Computed values

Crystal  Space group  Method  ΔEf [eV/atom]  measured
LiHgAsO₄  I4̄, no. 82  optB86b-vdW  -1.31  -
MgZn3S4  P-43m  HSE06  -1.11  -
G-La2Si2O7  P21/c  r2SCAN  -3.48  -
RaBa₅Ta₃₆O₉₆  C2, no. 5  r2SCAN  -3.15  -
Cu₈AlSi₂  Immm, no. 71  r2SCAN  -0.08  -
InTa₇O₁₉  P6̄c2, no. 188  r2SCAN  -2.96  -
ScTaB4  Immm  r2SCAN+rVV10  -0.97  -
BaMg₂Ga₂N₄  P4/m, no. 83  r2SCAN  -0.80  -
CePtGe₂  Immm, no. 71  r2SCAN  -0.96  -
Y₄MgAg₃  Pmmm, no. 47  r2SCAN  -0.26  -
O3-type NaCrS₂  -  r2SCAN+rVV10  -1.28  -
HoB  Cmcm, no. 63  r2SCAN+D4  -0.49  -
hexagonal GdCl₃  -  r2SCAN  -2.60  formation enthalpy -1008 kJ/mol, or -2.6118 eV/atom (298 K)
In₂S₅  C2/m, no. 12  r2SCAN+rVV10  -0.36  -
BaPt₂P₃  P2₁/c, no. 14  r2SCAN  -1.04  -
Ca3V2O8  C2/c  r2SCAN  -3.09  Ca3V2O8 (R3c): formation enthalpy -3782.5 kJ/mol (298 K)
SrZn₄O₅  P3m1, no. 156  r2SCAN  -1.75  -
AgAu  R3̄m, no. 166  r2SCAN+rVV10  -0.06  Ag0.5Au0.5 (alloy, Fm-3m): formation enthalpy -0.95 kcal/mol (solid solution)
YSi3  I4/mmm  r2SCAN  -0.32  -
Cu₂MnIn  Fm3̄m, no. 225  r2SCAN  -0.06  -
Ag8GaAl7S16  I-4  r2SCAN  -0.88  -
Zr₂Sb  I4/mmm, no. 139  r2SCAN  -0.74  -
TaVW  Imma, no. 74  r2SCAN  -0.14  -
ordered Zr₀.₇₅Ti₀.₂₅N  Pm3̄m, no. 221  r2SCAN  -1.89  -
Rb₃U₄O₁₂  Im3̄m, no. 229  r2SCAN  -3.18  -
nickeline (NiAs)  -  r2SCAN-L  -0.25  formation enthalpy -72 kJ/mol (hexagonal, 298 K)
Ba₁₅YbHf₁₆O₄₈  Cm, no. 8  r2SCAN0  -3.69  -
EuB2O4  Pbcn  r2SCAN  -2.87  -
Ca4GaSn3  Pmm2  PBEsol  -0.66  -
TiTeSe  P2₁/m, no. 11  r2SCAN+D4  -1.07  -
Eu3GeO  Imma  r2SCAN  -1.65  -
Ti5In2  C2/m  r2SCAN  -0.20  -